hydroxylated m-ZrO2(-111) at a bridging OH coverage of 4.5 nm⁻², surface Zr atom (bonded to 6 O, and to Cl of the adsorbate; 1.6 Å below the adsorbate-free surface's top heavy atom) beside reacted Cl2 (split into Cl (on Zr) and ClHO (with OH from the slab, on Zr)), at a coverage of 0.75/nm²
functional: HSE06 ΔSCF on r2SCAN+rVV10 geometries
remark: its lab check passed, but had no case like this; its calibration, in a metal, may not carry over; other products may be lower; less sure for a transition metal in a compound
Zr 3d5/2 binding energy (referenced to the vacuum level of the adsorbate-free surface, calibrated to one measured line): 185.83 eV